DFT results

Calculations on a surface Ti atom (bonded to 5 N, and to C of the adsorbate; 0.1 Å below the adsorbate-free surface's top heavy atom) beside intact adsorbed CF2 on clean (100) surface of TiN (surface coverage 0.86 nm⁻²) with r²SCAN+rVV10 yield a smallest bond length d(Ti–N) of 2.00 Å, a length of the longest titanium–nitrogen bond of 2.29 Å and a bond length between surface Ti and adsorbate C of 2.12 Å. With r²SCAN+rVV10, we obtain for a Ti atom (bonded to 4 N, and to 2 O of the surface) of intact adsorbed Ti(NMe2)4 on clean (-111)-oriented monoclinic ZrO₂ surface (surface coverage 0.75 nm⁻²) a smallest bond length d(Ti–N) of 1.92 Å, a length of the longest titanium–nitrogen bond of 2.21 Å, a distance from Ti to the nearest surface O atom of 2.06 Å, a d_max(Ti–O_surf) of 2.30 Å and a Δz above the uppermost heavy atom of the adsorbate-free surface of 1.5 Å.